Calculated properties

indium arsenide, Ni in an interstitial position by hybrid DFT (HSE06) (remark: this charge state isn't settled) => minimum Ni–As interatomic distance in charge state +1 2.42 Å